First-principles data

## RuTi [Pm-3m], antiphase boundary with (112) as its boundary plane, 1/2[11-1] translation across the fault plane
r2SCAN results
remark: this method missed its lab check
planar fault energy: 1468 mJ/m²

## GaN [P6₃mc], inversion boundary (IDB* model) with (10-10) boundary plane, 3% out-of-plane compression, with work against the resulting constant stress counted in the energy
LDA on r2SCAN geometries results
remark: not checked against measurements
planar fault energy: 401 mJ/m²

## Hf [P63/mmc], I1 stacking fault on (0001), under 3% compressive strain along the plane's normal, counting the work against that constant stress
PBEsol on r2SCAN geometries results
remark: not checked against measurements
planar fault energy: 218 mJ/m²

## ZnSe [F-43m], coherent (111) twin boundary, rotation twin, p = 10×10²⁰ cm⁻³
HSE06 on r2SCAN geometries results
remark: not checked against measurements; the cell has little or no gap
planar fault energy: 6.4 mJ/m²

## ZnTe [F-43m], (111) ISF, εzz = +3% (z ∥ plane normal), enthalpy at the corresponding fixed σzz
PBEsol on r2SCAN geometries results
remark: not checked against measurements
planar fault energy: 15.6 mJ/m²

## GaSb [F-43m], shifted antiphase boundary on (110), after sliding sideways from the ideal structure
LDA on r2SCAN geometries results
remark: not checked against measurements
planar fault energy: 554 mJ/m²

## InN [P6₃mc], embedded four-layer slab with cubic stacking on (0001), for the pair of bounding faces
LDA on r2SCAN geometries results
remark: not checked against measurements
planar fault energy: 138 mJ/m²

## GaAs [F-43m], (111) ISF, 3% out-of-plane compression, with work against the resulting constant stress counted in the energy
LDA on r2SCAN geometries results
remark: not checked against measurements
planar fault energy: 70.3 mJ/m²